crystal & symmetry & system & functional & remark & result \\
\hline
LiGe$_{2}$N$_{3}$ & #36 & (110)-oriented surface & RPBE & on (110), C next to Ge, H to N & RPBE dissociative adsorption energy of CH$_{4}$ (adjacent fragments) -1.22 eV \\
ZrCuSiP & P4/nmm & - & DFT-r2SCAN & - & bulk modulus B 146 GPa \\
Mo$_{3}$C$_{2}$ & #167 & - & DFT-r2SCAN & - & ρ$_{calc}$ 8.86 g cm⁻³; energy relative to competing phases 75 meV/atom; cohesive energy of the solid 6.49 eV atom⁻¹; density of states at the Fermi level 0.75 per eV per atom \\
Ta$_{5}$Ge$_{3}$B & #193 & - & DFT-r2SCAN & - & volume 15.1 Å^3/atom \\
ordered Hf$_{0.5}$Ti$_{0.5}$C & #166 & (10$\bar{1}$4)-oriented surface & RPBE & - & RPBE adsorption energy of N -0.06 eV \\
PbMg$_{8}$Zn$_{3}$Te$_{12}$ & #1 & - & r²SCAN+rVV10 & - & volume 33.0 Å^3/atom \\
Fe$_{3}$Co$_{2}$ & #166 & (01$\bar{1}$8)-oriented surface & DFT-r2SCAN & - & vacuum work function 4.51 eV \\
Ba$_{4}$Sb$_{2}$O & #107 & - & r²SCAN+rVV10 & - & ΔE$_{f}$ -1.81 eV atom⁻¹ \\
Ti$_{8}$FeCu$_{3}$ & #123 & - & DFT-r2SCAN & - & elastic shear modulus 64 GPa; modulus of elasticity in tension 166 GPa \\
Zr$_{5}$Ge$_{4}$ & #193 & (11$\bar{2}$2)-oriented surface & DFT-r2SCAN & - & surface energy 1.64 J/m2 \\
Sc$_{4}$GeN$_{3}$ & #194 & (10$\bar{1}$2)-oriented surface & DFT-r2SCAN & - & surface energy 1.82 J/m2 \\
yavapaiite-type BaZr(PO$_{4}$)$_{2}$ & - & - & DFT-r2SCAN & - & ρ$_{calc}$ 3.85 g cm⁻³; energy relative to competing phases -13 meV/atom; cohesive energy of the solid 6.18 eV atom⁻¹ \\
La$_{2}$MgNi$_{9}$ & #160 & - & DFT-r2SCAN & - & root mean square Fermi velocity 1.90 10⁵ m/s; plasma frequency along the a axis 2.30 eV; plasma frequency ω$_{p}$ along b 2.30 eV; plasma frequency for light polarized along c 1.92 eV \\
CdSnSbAs & #9 & - & the study of doping limits (r²SCAN+rVV10, against HSE06's band edges) & - & n-type dopability limit below the conduction-band minimum (CBM) -0.58 eV; p-type pinning energy relative to the VBM -0.13 eV \\
Bi2MgSnO6 & R3 & - & the study of doping limits (r²SCAN+rVV10, against HSE06's band edges) & - & n-type dopability limit below the conduction-band minimum (CBM) 1.84 eV; p-type pinning energy relative to the VBM 1.29 eV \\
Mg$_{3}$IrO$_{6}$ & #148 & - & DFT-r2SCAN & - & elastic shear modulus 70 GPa; modulus of elasticity in tension 180 GPa \\